Simulation summary

Formula, Case, Method, Remark, Maxwellian-averaged ionization rate coefficient at an electron temperature of 2 eV [m³/s], Maxwellian-averaged ionization rate coefficient at an electron temperature of 3 eV [m³/s], Maxwellian-averaged ionization rate coefficient at an electron temperature of 5 eV [m³/s], Maxwellian-averaged ionization rate coefficient at an electron temperature of 10 eV [m³/s]
gaseous BaO, name: barium monoxide, binary-encounter-Bethe (BEB) theory on Hartree-Fock orbitals with an ωB97M-V threshold, "not checked against measurements; too low, as an outer core shell is left out", 2.4e-15, 9.7e-15, 3.4e-14, 1e-13
gaseous TeO2Br, name: bromodioxotellurium, binary-encounter-Bethe (BEB) theory on Hartree-Fock orbitals with an ωB97M-V threshold, not checked against measurements; its ionization threshold is unsure, 1.6e-16, 1.6e-15, 1.1e-14, 6.3e-14
gaseous Al(OEt)2, name: diethoxoaluminium, binary-encounter-Bethe (BEB) theory on Hartree-Fock orbitals with an ωB97M-V threshold, not checked against measurements, 5e-16, 3.3e-15, 2e-14, 1.1e-13
gaseous Mo(CO)2(PH3), name: dicarbonyl(phosphine)molybdenum, binary-encounter-Bethe (BEB) theory on Hartree-Fock orbitals with an ωB97M-V threshold, not checked against measurements; Hartree-Fock's electronic state may differ from DFT's, 1.6e-15, 8e-15, 3.5e-14, 1.4e-13
gaseous MoCp2F2, name: bis(cyclopentadienyl)difluoromolybdenum, binary-encounter-Bethe (BEB) theory on Hartree-Fock orbitals with an ωB97M-V threshold, not checked against measurements; Hartree-Fock's electronic state may differ from DFT's, 1.2e-15, 6.7e-15, 3.6e-14, 1.8e-13
gaseous As(NMe2)3, name: tris(dimethylamino)arsine, binary-encounter-Bethe (BEB) theory on Hartree-Fock orbitals with an ωB97M-V threshold, not checked against measurements, 9.7e-16, 6.2e-15, 3.6e-14, 1.8e-13
gaseous 4-ClC6H4NH2, name: 4-chloroaniline, binary-encounter-Bethe (BEB) theory on Hartree-Fock orbitals with an ωB97M-V threshold, not checked against measurements, 7.2e-16, 4.6e-15, 2.5e-14, 1.2e-13
gaseous Me-amd, "name: the neutral radical of the N,N'-dimethylacetamidinato ligand", binary-encounter-Bethe (BEB) theory on Hartree-Fock orbitals with an ωB97M-V threshold, not checked against measurements, 2.2e-16, 1.9e-15, 1.4e-14, 8.2e-14
gaseous SiF2(NHtBu), name: (tert-butylamido)difluorosilicon, binary-encounter-Bethe (BEB) theory on Hartree-Fock orbitals with an ωB97M-V threshold, not checked against measurements, 2.9e-16, 2.3e-15, 1.6e-14, 9.3e-14
gaseous In(tBu)2, name: bis(tert-butyl)indium, binary-encounter-Bethe (BEB) theory on Hartree-Fock orbitals with an ωB97M-V threshold, not checked against measurements, 1.5e-15, 7.9e-15, 4e-14, 1.9e-13
gaseous Si(NHSiMe3), name: (trimethylsilylamido)silicon, binary-encounter-Bethe (BEB) theory on Hartree-Fock orbitals with an ωB97M-V threshold, not checked against measurements, 1.5e-15, 7.1e-15, 3.3e-14, 1.4e-13
gaseous RuO2, name: ruthenium dioxide, binary-encounter-Bethe (BEB) theory on Hartree-Fock orbitals with an ωB97M-V threshold, not checked against measurements; its ionization threshold is unsure; Hartree-Fock's electronic state may differ from DFT's, 1e-16, 9.8e-16, 7.3e-15, 4.2e-14
gaseous GeMe3(SiMe3), name: trimethyl(trimethylsilyl)germane, binary-encounter-Bethe (BEB) theory on Hartree-Fock orbitals with an ωB97M-V threshold, not checked against measurements, 6.5e-16, 5e-15, 3.3e-14, 1.7e-13
gaseous AlCl2(hfac), name: dichloro(hexafluoroacetylacetonato)aluminium, binary-encounter-Bethe (BEB) theory on Hartree-Fock orbitals with an ωB97M-V threshold, not checked against measurements, 1.8e-16, 2e-15, 1.7e-14, 1.1e-13
gaseous Pt(O2CH)2, name: bis(formato)platinum, binary-encounter-Bethe (BEB) theory on Hartree-Fock orbitals with an ωB97M-V threshold, not checked against measurements; Hartree-Fock's electronic state may differ from DFT's, 1.9e-16, 1.7e-15, 1.3e-14, 7.7e-14
gaseous Nb(NtBu)(OH), name: (tert-butylimido)(hydroxo)niobium, binary-encounter-Bethe (BEB) theory on Hartree-Fock orbitals with an ωB97M-V threshold, not checked against measurements; Hartree-Fock's electronic state may differ from DFT's; a ground state's spin is unsure, 1.2e-15, 6.3e-15, 3.2e-14, 1.4e-13
gaseous SiH3OO, name: silylperoxyl radical, binary-encounter-Bethe (BEB) theory on Hartree-Fock orbitals with an ωB97M-V threshold, not checked against measurements, 5.9e-17, 6.6e-16, 5.6e-15, 3.6e-14
gaseous GaH(OMe)2, name: hydridodimethoxogallium, binary-encounter-Bethe (BEB) theory on Hartree-Fock orbitals with an ωB97M-V threshold, not checked against measurements, 1.7e-16, 1.6e-15, 1.2e-14, 6.9e-14
gaseous CoCl2(AsH3), name: (arsine)dichlorocobalt, binary-encounter-Bethe (BEB) theory on Hartree-Fock orbitals with an ωB97M-V threshold, not checked against measurements; Hartree-Fock's electronic state may differ from DFT's, 2.9e-16, 2.6e-15, 1.8e-14, 9.7e-14
gaseous ZrCl4(py), name: tetrachloro(pyridine)zirconium, binary-encounter-Bethe (BEB) theory on Hartree-Fock orbitals with an ωB97M-V threshold, not checked against measurements; Hartree-Fock's electronic state may differ from DFT's, 4e-16, 4.1e-15, 3.1e-14, 1.7e-13
gaseous C2H3, name: vinyl radical, binary-encounter-Bethe (BEB) theory on Hartree-Fock orbitals with an ωB97M-V threshold, not checked against measurements, 2.1e-16, 1.4e-15, 8.1e-15, 3.8e-14
gaseous B(SiH3)Cl2, name: dichloro(silyl)borane, binary-encounter-Bethe (BEB) theory on Hartree-Fock orbitals with an ωB97M-V threshold, not checked against measurements, 1.9e-16, 1.9e-15, 1.5e-14, 8.2e-14
gaseous SnCl3, name: tin trichloride, binary-encounter-Bethe (BEB) theory on Hartree-Fock orbitals with an ωB97M-V threshold, not checked against measurements, 2.3e-16, 2.2e-15, 1.6e-14, 8.8e-14
gaseous NiCl(OH), name: chloro(hydroxo)nickel, binary-encounter-Bethe (BEB) theory on Hartree-Fock orbitals with an ωB97M-V threshold, not checked against measurements; Hartree-Fock's electronic state may differ from DFT's, 1.4e-16, 1.3e-15, 9.1e-15, 5e-14
gaseous V(O)H, name: hydridooxovanadium, binary-encounter-Bethe (BEB) theory on Hartree-Fock orbitals with an ωB97M-V threshold, not checked against measurements; Hartree-Fock's electronic state may differ from DFT's, 2.4e-16, 1.7e-15, 9.4e-15, 4.3e-14
gaseous SbMe2(SMe), name: (methanethiolato)dimethylantimony, binary-encounter-Bethe (BEB) theory on Hartree-Fock orbitals with an ωB97M-V threshold, not checked against measurements, 8.7e-16, 5.6e-15, 3.1e-14, 1.4e-13
gaseous AuF2, name: gold difluoride, binary-encounter-Bethe (BEB) theory on Hartree-Fock orbitals with an ωB97M-V threshold, not checked against measurements; its ionization threshold is unsure; Hartree-Fock's electronic state may differ from DFT's, 2.6e-17, 3.8e-16, 4e-15, 3e-14
gaseous AlH3(SMe2), name: (dimethyl sulfide)trihydridoaluminium, binary-encounter-Bethe (BEB) theory on Hartree-Fock orbitals with an ωB97M-V threshold, not checked against measurements, 4.7e-16, 3.6e-15, 2.2e-14, 1.1e-13
gaseous Os(OH)2, name: dihydroxoosmium, binary-encounter-Bethe (BEB) theory on Hartree-Fock orbitals with an ωB97M-V threshold, not checked against measurements; its ionization threshold is unsure; Hartree-Fock's electronic state may differ from DFT's; a ground state's spin is unsure, 3e-16, 2.1e-15, 1.2e-14, 6.1e-14
gaseous SiCl2(AsH3), name: (arsine)dichlorosilicon, binary-encounter-Bethe (BEB) theory on Hartree-Fock orbitals with an ωB97M-V threshold, not checked against measurements, 5.7e-16, 4e-15, 2.4e-14, 1.1e-13
gaseous AsH2(NEt2), name: (diethylamino)arsine, binary-encounter-Bethe (BEB) theory on Hartree-Fock orbitals with an ωB97M-V threshold, not checked against measurements, 5.8e-16, 4.1e-15, 2.4e-14, 1.2e-13
gaseous Ru(CO)4(NCMe), name: (acetonitrile)tetracarbonylruthenium, binary-encounter-Bethe (BEB) theory on Hartree-Fock orbitals with an ωB97M-V threshold, not checked against measurements; Hartree-Fock's electronic state may differ from DFT's, 1.1e-15, 5.6e-15, 2.8e-14, 1.4e-13